One impact of a neutral 25 eV He atom on Si(100)-(2×1), with one Cl on each dimer atom (incident along the normal, on a line that passes 1.91 Å from Si 1.2 Å below the top and 0.14 Å from Si 2.5 Å below the top, slab at 0 K) was studied in r²SCAN molecular dynamics (remark: not checked against measurements; the pseudopotentials make the closest collision's repulsion too low; one trajectory, not a mean), where its E$_{kin}$(reflected He) equals 15.20 eV and its percentage of initial kinetic energy retained by the reflected helium equals 60.8 %.